Computed values

Compound & Symmetry & Functional & Result \\
\hline
Ba₂CuAl₄Si₃ & P-4m2, No. 115 & r2SCAN meta-GGA & real part of the relative permittivity at 633 nm 1.7; imaginary dielectric function ε2(633 nm) 20 \\
Ba₃Pd₃Zn₂ & Cmcm, No. 63 & r2SCAN meta-GGA & ρλ product along the least favorable axis 44.9 ×10⁻¹⁶ Ω m² \\
Sr2Pd6Sb & C2/m & r2SCAN meta-GGA & shear modulus μ 28.6 GPa; Young modulus 78.0 GPa; Poisson's ratio ν 0.37; calculated density 8.57 g/cm³; bulk modulus 96.8 GPa; elastic anisotropy index Aᵁ 0.65 \\
Ti₃Co₂Au₃ & P-62m, No. 189 & r2SCAN meta-GGA & shortest Ti–Co bond length 2.53 angstrom; shortest Co–Au bond length 2.66 angstrom \\
Sr₂ZnSi & Amm2, No. 38 & r2SCAN meta-GGA & real part of the relative permittivity at 633 nm 0.84; imaginary dielectric function ε2(633 nm) 11 \\
Ce(IO₃)₂F₂ & Pna2₁, No. 33 & r2SCAN meta-GGA & shear modulus μ 16.3 GPa; Young modulus 43.8 GPa; Poisson's ratio ν 0.35; calculated density 5.24 g/cm³; bulk modulus 46.0 GPa; elastic anisotropy index Aᵁ 1.5 \\
Sm3Bi7 & Immm & r2SCAN+rVV10 & ωp 3.04 eV; rms Fermi velocity ⟨v_F²⟩^(1/2) 4.50 ×10⁵ m/s; ρ0λ product 28.1 ×10⁻¹⁶ Ω m²; smallest intraband plasma frequency 2.36 eV; max. plasma freq. 3.59 eV; figure of merit ρλ along the optimal transport axis 21.1 ×10⁻¹⁶ Ω m² \\
Ba2PdGe & Amm2 & r2SCAN meta-GGA & ρλ product along the least favorable axis 112 ×10⁻¹⁶ Ω m² \\